Relaxed structures from a DFT study of the ligand transfer F* + Ga(NMe2)3 → NMe2* + GaF(NMe2)2, which hands NMe2 to a top Si atom (originally bonded to 3 O and 1 F) on α-cristobalite SiO2(101) with 4.9 F per nm²

They can include metastable forms and reference structures, such as a clean host or a free molecule. Learned potentials proposed many of the starting structures, and made any amorphous part.

A slab (C6F8GaH26N3O56Si32), relaxed in r2SCAN+rVV10 with the first 40 atoms held:
132
Lattice="12.8567 0 0 -2.0524 12.6918 0 0 0 27.5" pbc="T T F"
H 7.08 2.814 6
H 3.353 5.987 6
H -0.375 9.16 6
H 8.755 12.333 6
H 1.73 0.184 6.474
H 10.859 3.357 6.474
H 7.132 6.53 6.474
H 3.405 9.703 6.474
O 5.86 1.102 7.332
O 2.133 4.275 7.332
O 11.262 7.448 7.332
O 7.535 10.621 7.332
Si 6.589 2.542 7.355
Si 2.862 5.715 7.355
Si -0.866 8.888 7.355
Si 8.264 12.061 7.355
Si 2.254 0.295 7.843
O 9.267 0.518 7.773
Si 11.383 3.467 7.843
O 5.539 3.691 7.773
Si 7.656 6.64 7.843
O 1.812 6.864 7.773
Si 3.929 9.813 7.843
O 10.941 10.037 7.773
O 0 2.816 7.898
O 9.129 5.989 7.898
O 5.402 9.162 7.898
O 1.675 12.335 7.898
Si 5.232 0.017 8.345
O 2.383 1.84 8.29
Si 1.505 3.19 8.345
O 11.512 5.013 8.29
Si 10.634 6.363 8.345
O 7.785 8.186 8.29
Si 6.907 9.536 8.345
O 4.058 11.358 8.29
O 7.806 2.577 8.414
O 4.078 5.75 8.414
O 0.351 8.923 8.414
O 9.481 12.096 8.414
Si 9.104 1.718 8.846
Si 5.377 4.892 8.846
Si 1.649 8.065 8.846
Si 10.779 11.238 8.845
O 10.407 2.673 8.865
O 6.68 5.848 8.865
O 2.953 9.02 8.865
O -0.775 12.193 8.865
O 5.272 0.643 9.832
O 1.526 3.817 9.835
O 10.667 7.002 9.829
O 6.926 10.16 9.836
O 8.903 1.122 10.33
O 5.183 4.302 10.333
O 1.449 7.472 10.332
O 10.575 10.645 10.331
Si 4.697 0.377 11.314
O 0.212 2.12 11.324
Si 0.962 3.551 11.322
O 9.354 5.288 11.283
Si 10.095 6.724 11.311
O 5.607 8.471 11.332
Si 6.365 9.899 11.326
O 1.89 11.64 11.309
O 3.654 1.548 11.69
O -0.071 4.719 11.729
O 9.048 7.883 11.715
O 5.33 11.068 11.733
Si 9.502 1.284 11.824
Si 5.782 4.464 11.828
Si 2.042 7.635 11.828
Si -1.682 10.801 11.825
O 10.969 0.617 11.912
O 7.254 3.812 11.914
O 3.507 6.965 11.919
O -0.212 10.141 11.904
O 9.655 2.841 12.223
O 5.914 6.019 12.241
O 2.195 9.191 12.231
O -1.536 12.356 12.237
Si 12.478 0.997 12.318
Si 8.772 4.181 12.3
Si 5.016 7.349 12.326
Si 1.298 10.523 12.308
O 5.895 0.414 12.393
O 2.176 3.582 12.385
O 11.295 6.757 12.386
O 7.579 9.93 12.388
O 8.507 0.526 12.836
Si 3.491 2.739 12.766
O 4.787 3.683 12.825
Si -0.249 5.92 12.796
O 1.038 6.881 12.834
Si 8.886 9.079 12.789
O 10.185 10.027 12.83
Si 5.158 12.269 12.801
F 12.531 1.561 13.785
F 8.874 4.768 13.754
F 5.066 7.912 13.792
F 1.348 11.095 13.771
F 3.288 2.099 14.188
F -0.455 5.323 14.23
F 8.683 8.477 14.221
F 4.955 11.674 14.236
H 6.885 2.528 14.352
H 2.267 5.225 14.736
H 6.521 5.049 14.894
H 4.022 5.37 14.953
C 6.775 2.361 15.44
C 3.066 5.39 15.479
H 6.348 1.364 15.574
H 7.79 2.353 15.865
C 6.474 4.7 15.94
H 2.927 6.407 15.875
N 5.946 3.362 16.06
H 2.535 0.008 16.346
H 7.498 4.757 16.334
N 3.04 4.402 16.529
H 5.859 5.408 16.499
Ga 4.233 3.029 16.584
H 0.93 4.161 16.607
H 1.782 1.568 16.704
C 2.49 0.828 17.081
H 2.88 12.342 17.064
N 3.788 1.423 17.303
C 1.791 4.387 17.256
H 1.597 5.364 17.721
C 4.771 0.477 17.775
H 5.73 0.968 17.944
H 2.078 0.41 18.011
H 1.82 3.642 18.053
H 4.458 0.026 18.727

A slab (C6F8GaH26N3O56Si32), relaxed in r2SCAN+rVV10 with the first 40 atoms held:
132
Lattice="12.8567 0 0 -2.0524 12.6918 0 0 0 27.5" pbc="T T F"
H 7.08 2.814 6
H 3.353 5.987 6
H -0.375 9.16 6
H 8.755 12.333 6
H 1.73 0.184 6.474
H 10.859 3.357 6.474
H 7.132 6.53 6.474
H 3.405 9.703 6.474
O 5.86 1.102 7.332
O 2.133 4.275 7.332
O 11.262 7.448 7.332
O 7.535 10.621 7.332
Si 6.589 2.542 7.355
Si 2.862 5.715 7.355
Si -0.866 8.888 7.355
Si 8.264 12.061 7.355
Si 2.254 0.295 7.843
O 9.267 0.518 7.773
Si 11.383 3.467 7.843
O 5.539 3.691 7.773
Si 7.656 6.64 7.843
O 1.812 6.864 7.773
Si 3.929 9.813 7.843
O 10.941 10.037 7.773
O 0 2.816 7.898
O 9.129 5.989 7.898
O 5.402 9.162 7.898
O 1.675 12.335 7.898
Si 5.232 0.017 8.345
O 2.383 1.84 8.29
Si 1.505 3.19 8.345
O 11.512 5.013 8.29
Si 10.634 6.363 8.345
O 7.785 8.186 8.29
Si 6.907 9.536 8.345
O 4.058 11.358 8.29
O 7.806 2.577 8.414
O 4.078 5.75 8.414
O 0.351 8.923 8.414
O 9.481 12.096 8.414
Si 9.103 1.719 8.845
Si 5.377 4.891 8.846
Si 1.649 8.065 8.846
Si 10.778 11.238 8.845
O 10.408 2.673 8.865
O 6.68 5.848 8.864
O 2.953 9.02 8.865
O -0.774 12.192 8.865
O 5.273 0.638 9.835
O 1.528 3.814 9.837
O 10.661 7.001 9.829
O 6.939 10.172 9.83
O 8.899 1.128 10.331
O 5.185 4.292 10.33
O 1.445 7.475 10.333
O 10.573 10.647 10.331
Si 4.694 0.387 11.318
O 0.205 2.126 11.328
Si 0.96 3.555 11.326
O 9.342 5.299 11.298
Si 10.089 6.733 11.312
O 5.595 8.49 11.299
Si 6.362 9.912 11.313
O 1.877 11.655 11.325
O 3.664 1.573 11.681
O -0.073 4.726 11.727
O 9.046 7.894 11.714
O 5.333 11.089 11.708
Si 9.496 1.294 11.825
Si 5.775 4.474 11.827
Si 2.04 7.642 11.828
Si -1.689 10.807 11.826
O 10.961 0.624 11.913
O 7.243 3.813 11.936
O 3.507 6.977 11.916
O -0.22 10.145 11.909
O 9.651 2.852 12.223
O 5.921 6.039 12.195
O 2.188 9.199 12.23
O -1.542 12.362 12.236
Si 12.471 1.003 12.32
Si 8.762 4.188 12.31
Si 5.021 7.366 12.299
Si 1.289 10.529 12.315
O 5.89 0.417 12.401
O 2.166 3.585 12.399
O 11.297 6.77 12.379
O 7.565 9.932 12.389
O 8.497 0.543 12.839
Si 3.49 2.75 12.772
O 4.77 3.718 12.832
Si -0.25 5.929 12.791
O 1.045 6.88 12.837
Si 8.877 9.088 12.79
O 10.172 10.04 12.832
Si 5.157 12.272 12.794
F 12.521 1.562 13.788
F 8.854 4.767 13.769
F 5.089 7.937 13.762
F 1.334 11.088 13.784
F 3.309 2.088 14.184
F -0.469 5.34 14.226
F 8.677 8.484 14.221
F 4.972 11.651 14.219
H 6.493 5.427 14.792
H 4.776 5.638 15.179
H 0.863 3.603 15.517
H 4.823 0.014 15.613
C 5.757 5.43 15.611
H 6.078 1.25 15.801
H 1.93 5.899 15.898
H 7.774 3.636 16.004
C 5.356 0.638 16.348
H 1.616 2.213 16.305
N 5.75 4.17 16.308
H 6.023 6.277 16.264
C 1.398 3.276 16.419
N 2.615 4.03 16.619
Ga 4.241 3.227 16.681
C 7.049 3.793 16.817
C 2.384 5.445 16.793
H 3.317 5.97 17.002
H 3.87 12.648 16.999
H 2.827 0.101 17.127
N 4.454 1.471 17.109
H 0.704 3.393 17.265
H 6.981 2.87 17.395
H 7.467 4.57 17.474
H 1.698 5.639 17.631
C 3.447 0.709 17.808
H 2.782 1.368 18.369
H 3.909 0.016 18.525

A slab (C6F8GaH26N3O56Si32), relaxed in r2SCAN+rVV10 with the first 40 atoms held:
132
Lattice="12.8567 0 0 -2.0524 12.6918 0 0 0 27.5" pbc="T T F"
H 7.08 2.814 6
H 3.353 5.987 6
H -0.375 9.16 6
H 8.755 12.333 6
H 1.73 0.184 6.474
H 10.859 3.357 6.474
H 7.132 6.53 6.474
H 3.405 9.703 6.474
O 5.86 1.102 7.332
O 2.133 4.275 7.332
O 11.262 7.448 7.332
O 7.535 10.621 7.332
Si 6.589 2.542 7.355
Si 2.862 5.715 7.355
Si -0.866 8.888 7.355
Si 8.264 12.061 7.355
Si 2.254 0.295 7.843
O 9.267 0.518 7.773
Si 11.383 3.467 7.843
O 5.539 3.691 7.773
Si 7.656 6.64 7.843
O 1.812 6.864 7.773
Si 3.929 9.813 7.843
O 10.941 10.037 7.773
O 0 2.816 7.898
O 9.129 5.989 7.898
O 5.402 9.162 7.898
O 1.675 12.335 7.898
Si 5.232 0.017 8.345
O 2.383 1.84 8.29
Si 1.505 3.19 8.345
O 11.512 5.013 8.29
Si 10.634 6.363 8.345
O 7.785 8.186 8.29
Si 6.907 9.536 8.345
O 4.058 11.358 8.29
O 7.806 2.577 8.414
O 4.078 5.75 8.414
O 0.351 8.923 8.414
O 9.481 12.096 8.414
Si 9.103 1.718 8.844
Si 1.65 8.065 8.845
Si 10.779 11.239 8.843
O 10.407 2.673 8.865
Si 5.376 4.891 8.851
O 6.68 5.846 8.865
O 2.953 9.021 8.865
O -0.774 12.193 8.865
O 5.279 0.644 9.83
O 1.525 3.826 9.829
O 10.659 6.993 9.835
O 6.929 10.164 9.834
O 8.899 1.116 10.325
O 5.181 4.311 10.346
O 1.452 7.475 10.332
O 10.579 10.647 10.329
Si 4.694 0.391 11.31
O 0.2 2.142 11.321
Si 0.958 3.569 11.316
O 9.318 5.308 11.307
Si 10.082 6.733 11.319
O 5.611 8.469 11.323
Si 6.359 9.903 11.32
O 1.878 11.659 11.31
O 3.662 1.576 11.665
O -0.075 4.741 11.716
O 9.053 7.909 11.722
O 5.322 11.073 11.717
Si 9.497 1.287 11.818
Si 2.04 7.649 11.829
Si -1.68 10.821 11.821
O 10.965 0.623 11.909
O 7.234 3.804 11.944
Si 5.765 4.465 11.85
O 3.504 6.979 11.934
O -0.214 10.153 11.914
O 9.648 2.847 12.202
O 2.194 9.207 12.224
O -1.53 12.379 12.219
Si 12.474 1.013 12.311
Si 8.755 4.179 12.31
O 5.905 6.021 12.263
Si 5.017 7.359 12.331
Si 1.297 10.538 12.31
O 5.889 0.417 12.394
O 2.172 3.606 12.376
O 11.281 6.757 12.399
O 7.569 9.947 12.386
O 8.498 0.534 12.831
Si 3.473 2.741 12.767
Si -0.252 5.931 12.793
O 1.028 6.903 12.833
Si 8.885 9.112 12.787
O 10.178 10.066 12.83
Si 5.153 12.269 12.791
O 4.769 3.689 12.853
F 12.523 1.57 13.78
F 8.864 4.732 13.775
F 5.08 7.955 13.784
F 1.356 11.104 13.775
F 3.218 2.063 14.155
F -0.439 5.324 14.226
F 8.691 8.53 14.228
F 4.963 11.661 14.223
H 2.33 5.748 14.9
H 5.437 0.988 15.257
H 6.776 2.145 15.393
H 2.695 4.105 15.464
H 8.401 6.386 15.523
H 6.705 6.88 15.512
C 2.671 5.154 15.762
C 5.962 1.668 15.946
H 3.643 7.658 15.93
C 7.474 6.384 16.106
N 3.971 5.591 16.214
H 9.014 4.185 16.424
Ga 5.367 4.445 16.415
N 7.084 5.031 16.429
H 3.357 1.405 16.536
N 5.059 2.655 16.481
H 1.901 5.259 16.542
H 6.414 1.037 16.728
C 3.959 6.95 16.709
H 7.657 6.997 17.004
H 4.951 7.251 17.048
C 8.138 4.285 17.081
C 3.938 2.076 17.184
H 7.796 3.284 17.348
H 3.266 2.855 17.548
H 3.265 7.066 17.555
H 8.479 4.778 18.004
H 4.264 1.486 18.054

A slab (C2F7H14NO56Si32), relaxed in r2SCAN+rVV10 with the first 40 atoms held:
112
Lattice="12.8567 0 0 -2.0524 12.6918 0 0 0 27.5" pbc="T T F"
H 7.08 2.814 6
H 3.353 5.987 6
H -0.375 9.16 6
H 8.755 12.333 6
H 1.73 0.184 6.474
H 10.859 3.357 6.474
H 7.132 6.53 6.474
H 3.405 9.703 6.474
O 5.86 1.102 7.332
O 2.133 4.275 7.332
O 11.262 7.448 7.332
O 7.535 10.621 7.332
Si 6.589 2.542 7.355
Si 2.862 5.715 7.355
Si -0.866 8.888 7.355
Si 8.264 12.061 7.355
Si 2.254 0.295 7.843
O 9.267 0.518 7.773
Si 11.383 3.467 7.843
O 5.539 3.691 7.773
Si 7.656 6.64 7.843
O 1.812 6.864 7.773
Si 3.929 9.813 7.843
O 10.941 10.037 7.773
O 0 2.816 7.898
O 9.129 5.989 7.898
O 5.402 9.162 7.898
O 1.675 12.335 7.898
Si 5.232 0.017 8.345
O 2.383 1.84 8.29
Si 1.505 3.19 8.345
O 11.512 5.013 8.29
Si 10.634 6.363 8.345
O 7.785 8.186 8.29
Si 6.907 9.536 8.345
O 4.058 11.358 8.29
O 7.806 2.577 8.414
O 4.078 5.75 8.414
O 0.351 8.923 8.414
O 9.481 12.096 8.414
Si 9.104 1.719 8.844
Si 5.375 4.889 8.85
Si 1.649 8.064 8.844
Si 10.779 11.238 8.845
O 10.408 2.674 8.867
O 6.68 5.846 8.865
O 2.953 9.02 8.866
O -0.774 12.192 8.866
O 5.246 0.658 9.829
O 1.534 3.831 9.824
O 10.671 6.991 9.835
O 6.942 10.161 9.835
O 8.909 1.123 10.33
O 5.173 4.29 10.331
O 1.451 7.469 10.33
O 10.579 10.646 10.332
Si 4.743 0.377 11.337
O 0.342 2.08 11.344
Si 1.04 3.538 11.329
O 9.421 5.239 11.307
Si 10.139 6.685 11.326
O 5.71 8.404 11.321
Si 6.422 9.853 11.33
O 1.987 11.61 11.343
O 11.04 0.626 11.826
Si 9.555 1.255 11.807
O 3.703 1.492 11.829
O 7.283 3.767 11.841
Si 5.796 4.403 11.822
O -0.046 4.656 11.759
Si 2.085 7.603 11.811
O 9.08 7.819 11.765
O -0.159 10.129 11.838
Si -1.639 10.772 11.812
O 5.361 10.981 11.776
O 3.559 6.951 11.852
O 2.226 9.151 12.249
O 6.012 0.414 12.339
Si 12.538 0.974 12.304
O 9.673 2.8 12.261
O 2.276 3.636 12.348
Si 8.78 4.136 12.291
O 5.942 5.956 12.256
Si 5.066 7.299 12.3
Si 1.341 10.491 12.298
O -1.504 12.314 12.27
O 11.362 6.733 12.378
O 7.653 9.911 12.372
O 8.614 0.433 12.823
O 4.858 3.607 12.847
Si -0.194 5.882 12.796
O 1.115 6.815 12.827
Si 8.942 9.048 12.802
O 10.263 9.964 12.825
Si 5.228 12.228 12.789
Si 3.496 2.712 12.897
F 12.513 1.533 13.776
F 8.79 4.719 13.753
F 5.075 7.876 13.764
F 1.332 11.036 13.776
F -0.397 5.319 14.247
F 4.974 11.703 14.246
F 8.723 8.495 14.252
N 3.106 2.162 14.432
H 4.672 0.747 14.455
H 1.529 3.52 14.767
C 3.974 1.23 15.138
C 2.171 2.838 15.321
H 3.38 0.443 15.613
H 1.53 2.102 15.815
H 4.557 1.739 15.915
H 2.698 3.408 16.096

A slab (C6F8GaH26N3O56Si32), relaxed in r2SCAN+rVV10 with the first 40 atoms held:
132
Lattice="12.8567 0 0 -2.0524 12.6918 0 0 0 27.5" pbc="T T F"
H 7.08 2.814 6
H 3.353 5.987 6
H -0.375 9.16 6
H 8.755 12.333 6
H 1.73 0.184 6.474
H 10.859 3.357 6.474
H 7.132 6.53 6.474
H 3.405 9.703 6.474
O 5.86 1.102 7.332
O 2.133 4.275 7.332
O 11.262 7.448 7.332
O 7.535 10.621 7.332
Si 6.589 2.542 7.355
Si 2.862 5.715 7.355
Si -0.866 8.888 7.355
Si 8.264 12.061 7.355
Si 2.254 0.295 7.843
O 9.267 0.518 7.773
Si 11.383 3.467 7.843
O 5.539 3.691 7.773
Si 7.656 6.64 7.843
O 1.812 6.864 7.773
Si 3.929 9.813 7.843
O 10.941 10.037 7.773
O 0 2.816 7.898
O 9.129 5.989 7.898
O 5.402 9.162 7.898
O 1.675 12.335 7.898
Si 5.232 0.017 8.345
O 2.383 1.84 8.29
Si 1.505 3.19 8.345
O 11.512 5.013 8.29
Si 10.634 6.363 8.345
O 7.785 8.186 8.29
Si 6.907 9.536 8.345
O 4.058 11.358 8.29
O 7.806 2.577 8.414
O 4.078 5.75 8.414
O 0.351 8.923 8.414
O 9.481 12.096 8.414
Si 9.104 1.719 8.844
Si 5.375 4.889 8.849
Si 1.649 8.065 8.843
Si 10.779 11.238 8.845
O 10.407 2.674 8.867
O 6.679 5.847 8.865
O 2.954 9.019 8.866
O -0.774 12.192 8.867
O 5.241 0.656 9.832
O 1.534 3.828 9.825
O 10.672 6.99 9.835
O 6.95 10.166 9.833
O 8.911 1.115 10.328
O 5.175 4.288 10.329
O 1.437 7.478 10.328
O 10.583 10.642 10.332
Si 4.739 0.366 11.34
O 0.351 2.067 11.344
Si 1.052 3.525 11.334
O 9.446 5.221 11.308
Si 10.153 6.672 11.329
O 5.741 8.377 11.291
Si 6.432 9.836 11.323
O 1.989 11.595 11.332
O 11.046 0.609 11.823
Si 9.56 1.235 11.804
O 7.3 3.766 11.824
Si 5.804 4.383 11.818
O -0.04 4.635 11.773
O 3.567 6.964 11.789
Si 2.087 7.599 11.804
O 9.087 7.797 11.778
O -0.156 10.117 11.843
Si -1.634 10.764 11.813
O 5.357 10.946 11.782
O 3.698 1.468 11.853
O 6.015 0.389 12.337
Si 12.543 0.964 12.304
O 9.677 2.778 12.265
O 2.294 3.622 12.342
Si 8.795 4.121 12.286
O 5.94 5.938 12.261
Si 5.066 7.277 12.254
O 2.23 9.144 12.26
Si 1.345 10.483 12.296
O -1.498 12.303 12.275
O 11.375 6.722 12.38
O 7.657 9.893 12.373
O 8.619 0.404 12.814
O 4.896 3.556 12.836
Si -0.179 5.87 12.797
O 1.123 6.806 12.814
Si 8.948 9.034 12.803
O 10.266 9.953 12.825
Si 5.229 12.203 12.784
Si 3.508 2.707 12.912
F 5.087 7.911 13.715
F 12.511 1.523 13.776
F 8.803 4.699 13.751
F 1.339 11.044 13.77
F 4.982 11.678 14.246
F -0.389 5.324 14.256
F 8.725 8.491 14.259
H 4.674 0.733 14.464
N 3.122 2.163 14.45
F 3.476 5.687 14.542
H 1.589 3.565 14.796
H 6.03 5.049 15.053
C 4.002 1.244 15.155
H 0.94 8.704 15.185
C 2.212 2.864 15.345
H 7.284 6.29 15.261
H 1.143 6.985 15.562
H 3.417 0.477 15.672
Ga 3.998 6.906 15.728
H 1.56 2.144 15.85
C 6.534 5.682 15.786
H 4.616 1.77 15.898
C 1.36 7.993 15.912
H 2.786 10.282 15.895
H 2.765 3.429 16.106
N 2.783 8.183 16.076
H 7.073 5.025 16.481
N 5.568 6.491 16.501
C 3.147 9.494 16.57
H 4.231 9.598 16.64
H 0.826 8.146 16.861
H 6.901 8.027 17.126
C 6.163 7.317 17.53
H 2.72 9.689 17.564
H 5.397 7.885 18.061
H 6.681 6.691 18.268

A slab (C6F8GaH26N3O56Si32), relaxed in r2SCAN+rVV10 with the first 40 atoms held:
132
Lattice="12.8567 0 0 -2.0524 12.6918 0 0 0 27.5" pbc="T T F"
H 7.08 2.814 6
H 3.353 5.987 6
H -0.375 9.16 6
H 8.755 12.333 6
H 1.73 0.184 6.474
H 10.859 3.357 6.474
H 7.132 6.53 6.474
H 3.405 9.703 6.474
O 5.86 1.102 7.332
O 2.133 4.275 7.332
O 11.262 7.448 7.332
O 7.535 10.621 7.332
Si 6.589 2.542 7.355
Si 2.862 5.715 7.355
Si -0.866 8.888 7.355
Si 8.264 12.061 7.355
Si 2.254 0.295 7.843
O 9.267 0.518 7.773
Si 11.383 3.467 7.843
O 5.539 3.691 7.773
Si 7.656 6.64 7.843
O 1.812 6.864 7.773
Si 3.929 9.813 7.843
O 10.941 10.037 7.773
O 0 2.816 7.898
O 9.129 5.989 7.898
O 5.402 9.162 7.898
O 1.675 12.335 7.898
Si 5.232 0.017 8.345
O 2.383 1.84 8.29
Si 1.505 3.19 8.345
O 11.512 5.013 8.29
Si 10.634 6.363 8.345
O 7.785 8.186 8.29
Si 6.907 9.536 8.345
O 4.058 11.358 8.29
O 7.806 2.577 8.414
O 4.078 5.75 8.414
O 0.351 8.923 8.414
O 9.481 12.096 8.414
Si 9.103 1.72 8.842
Si 5.376 4.889 8.849
Si 1.65 8.065 8.844
Si 10.779 11.238 8.844
O 10.409 2.673 8.866
O 6.68 5.846 8.865
O 2.953 9.02 8.866
O -0.774 12.193 8.867
O 5.255 0.661 9.828
O 1.538 3.82 9.83
O 10.662 6.992 9.836
O 6.941 10.162 9.834
O 8.893 1.13 10.327
O 5.18 4.287 10.332
O 1.454 7.466 10.329
O 10.583 10.641 10.33
Si 4.755 0.368 11.334
Si 1.05 3.518 11.336
O 9.439 5.221 11.304
Si 10.139 6.677 11.33
O 5.725 8.39 11.317
Si 6.436 9.841 11.332
O 2.005 11.599 11.324
O 0.366 2.054 11.357
O 11.043 0.629 11.761
Si 9.555 1.246 11.796
O 3.712 1.481 11.829
O 7.295 3.759 11.842
Si 5.807 4.394 11.82
O -0.039 4.631 11.772
O 3.568 6.942 11.844
Si 2.094 7.594 11.808
O 9.07 7.786 11.8
O -0.139 10.127 11.822
Si -1.629 10.746 11.808
O 5.365 10.957 11.789
O 6.018 0.395 12.342
Si 12.527 0.939 12.281
O 9.683 2.786 12.272
Si 8.793 4.125 12.29
O 5.949 5.945 12.262
Si 5.075 7.29 12.296
O 2.237 9.141 12.251
Si 1.359 10.486 12.285
O -1.511 12.287 12.283
O 2.285 3.618 12.358
O 11.374 6.72 12.371
O 7.673 9.899 12.361
O 8.615 0.426 12.808
O 4.874 3.592 12.845
Si -0.185 5.87 12.793
O 1.127 6.799 12.823
Si 8.95 9.039 12.821
O 10.31 9.893 12.81
Si 5.24 12.213 12.789
Si 3.511 2.7 12.899
F 12.488 1.519 13.762
F 8.806 4.715 13.752
F 5.077 7.869 13.76
F 1.357 11.044 13.76
F -0.392 5.315 14.25
F 8.727 8.502 14.276
F 4.988 11.704 14.255
N 3.145 2.154 14.442
F 8.849 11.906 14.421
H 4.819 0.87 14.483
H 1.475 3.401 14.752
H 8.613 2.358 15.114
H -1.61 11.001 15.065
C 4.081 1.301 15.16
C 2.134 2.738 15.31
H 3.552 0.473 15.642
H 8.56 0.649 15.582
Ga 11.405 0.296 15.736
H 1.521 1.946 15.755
C 8.886 1.638 15.901
H 4.618 1.864 15.934
H 10.617 3.715 15.853
H -0.159 11.638 15.859
C -1.205 11.345 16.018
H 2.597 3.316 16.121
N 10.305 1.647 16.175
N -1.99 12.445 16.534
C 10.809 2.935 16.604
H -1.206 10.491 16.71
H 8.315 1.909 16.801
H 11.888 2.898 16.766
H 10.337 3.256 17.543
C 0.496 0.222 17.83
H 1.526 0.607 17.794
H -0.149 1.024 18.191
H -1.575 12.107 18.577
